Calculated properties

Within PBE, tetragonal Sn₂SiGe₅ (space group P4̄2m, no. 111) is found to have a density of states N(E) averaged over approximately E_F ± 0.4 eV of 0.071 states/eV per atom and a Si₃Ge₅–Sn₃Ge₅ mixing energy (P4̄3m endmembers as reference) of 25.24 meV atom⁻¹. monoclinic Al₆P₂As₃Sb (space group Cm, no. 8) was studied in PET-OMat-S+D3(BJ) (machine-learned potential) (remark: without LO-TO splitting), where its highest-frequency Γ mode without LO–TO splitting equals 415 cm⁻¹. rhombohedral PbCdSeTe (space group R3m, no. 160) was studied in HSE06@PBE, where its calculated band gap equals 0.52 eV. Within r2SCAN+rVV10, monoclinic YScTa₂O₈ (space group P2, no. 3) is found to have a calculated widest DOS gap near the Fermi level E_F of 4.715 eV and a calculated energy gap between occupied and unoccupied states of 4.715 eV. Within PBEsol, orthorhombic WMo (space group Cmmm, no. 65) is found to have a density of states N(E) averaged over approximately E_F ± 0.2 eV of 0.527 states/eV per atom and an average Fermi velocity of 7.645 10⁵ m/s. the orthorhombic Ni₂SiGe (0 1 0) surface (space group Pmc2₁, no. 26) (film thickness 11.3 Å) was studied in PBE, where its work function Φ equals 4.34 eV. Within PBEsol, the tetragonal ZrCoNiSi₂ (1 0 0) surface (space group I4̄m2, no. 119) (film thickness 3.7 Å) is found to have a total magnetic moment per atom of 0.00 μ_B/atom. Within HSE06@PBE, the ilmenite-type LiNbO₃ (101̄1) surface (film thickness 4.3 Å) is found to have an E_vac − E_VBM of 8.29 eV. A sheet of 3R-WS2 (space group R3m) (2 layers) was studied in rev-vdW-DF2, where its energy of cleavage equals 0.40 J/m². Within PBE, a Pd substitutional on Pt (next to 5 In and 3 Mg) in rhombohedral MgPt₂In₃ (space group R3m, no. 160) (1 of 8 replaced) is found to have an a-axis length of 4.549 Å, a unit-cell parameter c of 22.24 Å, an average distance from the dopant site to its 8 nearest neighbors of 2.779 Å and a relative variation of the volume per atom of 0.049 %. monoclinic Sc₂TiSiO₇ (space group Cm, no. 8) was studied in MACE-MPA-0 (machine-learned potential) (remark: without LO-TO splitting), where its highest-frequency Γ mode without LO–TO splitting equals 924 cm⁻¹. orthorhombic OsRuB₄ (space group Pmm2, no. 25) was studied in PBEsol, where its lowest q = 0 optical phonon frequency ν_opt (minus sign if imaginary) equals 110.5 cm⁻¹.